Formula  Space group  System  Method  Remark  Result  experiment
Sc3Se  Pnma, orthorhombic  -  DFT-PBEsol  -  density of states within about 0.4 eV of the Fermi level 1.063 states/eV per atom  -
Co4PtAl5  P4/mmm, tetragonal  (110) facet, 5.9 Å thin film  PBEsol+DMFT  -  largest lasting moment of a d shell in the paramagnet 0.432 μB; largest instantaneous moment of a d shell 1.414 μB; mass enhancement of the quasiparticles 1.620  -
B1 CdO  -  Ta substitutional on Cd, sublattice concentration 1/16  hybrid DFT (HSE06)  -  density of states within about 0.4 eV of the Fermi level 0.073 states/eV per atom  -
Mg14NiSn  Amm2  neutral Sn interstitial, 32-atom cell, from the pure elements  SCAN+rVV10  doubtful: it includes the strain energy of another functional's geometry  formation energy -0.5 eV  -
Ca3WO6  R-3  Br substituting for O (site 2 of 2), 1 in 24  hybrid DFT (HSE06)  -  substitution energy 3.6 eV  -
Sn2Ge2SSe7  P3m1, trigonal  neutral Sn self-interstitial, 36-atom cell, μi = μi(pure element)  rev-vdW-DF2  -  formation energy 0.0 eV  -
InAl2NP2  I-4m2, tetragonal  neutral Al on the P site, supercell size: 30 atoms  hybrid DFT (HSE06)  -  theoretical widest gap near the Fermi level 0.697 eV; theoretical gap between filled and empty levels 0.412 eV  -
AuCu  I41/amd  -  DFT (r2SCAN)  -  lattice constant a 3.799 Å; lattice constant c 8.116 Å; density 14.77 g/cm³; mean distance to the nearest neighbour 2.686 Å; shortest distance between two atoms 2.686 Å  AuCu (tetra-auricupride, P4/mmm): density = 15.03 g/cm³
C54 TiSi2  -  Pb substitutional on Ti, sublattice concentration 1/12  AM05  doubtful: it includes the strain energy of another functional's geometry  substitution energy 6.1 eV  -
In5PAsSb3  Imm2  -  DFT (r2SCAN)  -  lattice constant a 4.485 Å; lattice constant b 4.485 Å; lattice constant c 31.64 Å  -
SrRuGa  P4/nmm, tetragonal  -  DFT-PBEsol  -  elastic constant C33 42.07 GPa; elastic constant C44 14.07 GPa; Poisson's ratio (Hill average) 0.276; longitudinal speed of sound in a polycrystal 3.477 km/s; transverse speed of sound in a polycrystal 1.935 km/s; elastic Debye temperature 225.2 K  -
SrRhO6At  P312, trigonal  (11-20) facet, 5.4 Å thin film  DFT (r2SCAN)  -  electron affinity 4.5 eV  -